V₃Te₂Se (space group Cmcm) by r2SCAN+rVV10 -> formation enthalpy -0.59 eV per atom
ZrTi2C (space group C2/m) by r²SCAN -> formation enthalpy -0.45 eV per atom